Simulation summary

We ran r2SCAN+U on Gd₂MoO₆ (C2/c) and found that its bulk modulus is 120 GPa.
When ZrIrAl₅ (P4/mmm) is calculated with DFT (r2SCAN), the bulk modulus is 127 GPa.
When TiSbTe (Immm) is calculated with r2SCAN+rVV10, the bulk modulus is 82 GPa.
We ran DFT (r2SCAN) on Hf5BN4 (I4/m) and found that its bulk modulus is 255 GPa.
Experiment gives GeS2 (amorphous) a bulk modulus of 13.5 GPa. We ran r2SCAN+rVV10 on tetragonal GeS₂ (I4̄2d) and found that its bulk modulus is 27 GPa.
When Ca3P2 (P-3m1) is calculated with DFT (r2SCAN), the bulk modulus is 44 GPa.
We ran DFT (r2SCAN) on Sc5CS4 (I4/m) and found that its bulk modulus is 106 GPa.
When Cu₂ZnSiTe₄ (I4̄) is calculated with DFT (r2SCAN), the bulk modulus is 56 GPa.
We ran DFT (r2SCAN) on PdTe₅ (P2/m) and found that its bulk modulus is 34 GPa.
We ran DFT (r2SCAN) on Hf₂Ni₃Al₅ (Cmc2₁) and found that its bulk modulus is 142 GPa.
When scheelite-type BiAsO₄ is calculated with DFT (r2SCAN), the bulk modulus is 143 GPa.
When CaPtSb (Pnma) is calculated with r2SCAN+rVV10, the bulk modulus is 95 GPa.
We ran DFT (r2SCAN) on Ba₂P₇I (P2₁/m) and found that its bulk modulus is 29 GPa.
We ran DFT (r2SCAN) on ordered ZnGeAs₀.₅P₁.₅ (C2) and found that its bulk modulus is 81 GPa.
When Zr₂ReIn (P4/mmm) is calculated with DFT (r2SCAN), the bulk modulus is 137 GPa.
When HfTa₂B₆ (P6/mmm) is calculated with DFT (r2SCAN), the bulk modulus is 296 GPa.
We ran r2SCAN+U on Li₂Mn₃TiO₈ (C2/m) and found that its bulk modulus is 128 GPa.
We ran DFT (r2SCAN) on Cs2Mn3S4 (Ibam) and found that its bulk modulus is 29 GPa.
We ran DFT (r2SCAN) on Ti₄GaN₂ (Cmcm) and found that its bulk modulus is 195 GPa.
When Hf₃Co₄Si₄ (Immm) (non-spin-polarized) is calculated with DFT (r2SCAN), the bulk modulus is 200 GPa.
When Ga₃SiCN₃ (P3m1) is calculated with DFT (r2SCAN), the bulk modulus is 205 GPa.
When SiS (Pnma) is calculated with r2SCAN+rVV10, the bulk modulus is 30 GPa.
When RbCu2Br3 (Cmcm) is calculated with r2SCAN+rVV10, the bulk modulus is 20 GPa.
We ran r2SCAN+rVV10 on GaGe2Sb (I-42d) and found that its bulk modulus is 60 GPa.